At the r²SCAN level, a pair made of an O-site vacancy and an In dopant on a Hf site (V_O–In_Hf) in monoclinic HfO2 (charge -3, on the O site with 3 Hf at 2.04 to 2.14 Å, atom: Hf with 6 O at 2.12 to 2.26 Å, 2.0 Å from the defect) (remark: the vacancy's electrons may be shared out unevenly) shows a Bader charge of Hf (ground state) of 2.06 e and a change in the Bader charge of Hf (from the perfect crystal) of -0.59 e.